Task: estimate the r²SCAN result for Lu3Ir7B2 (I4/mmm).
Answer: ΔEf -0.56 eV atom⁻¹

Q: What does r²SCAN give for monoclinic Li₃TaO₄ (P2/c, monoclinic) (non-spin-polarized)?
A: The ΔEf is -2.71 eV atom⁻¹.